Computed values

melt-quenched amorphous Zn31Sn12.7O56.3
functional: r2SCAN with HSE06's shift
remark: a learned potential made the glass
refractive index at 633 nm: 2.090